Simulation summary

Ta₆C₅ [C2/m] was studied in DFT (PBEsol), where its frequency of the lowest Γ-point optical mode (negative values denote imaginary frequencies) equals 124.2 cm^-1.